Calculated properties

Crystal, Symmetry, Method, ΔEf [eV/atom]
ZnAlAsSe, R3m, r²SCAN, -0.74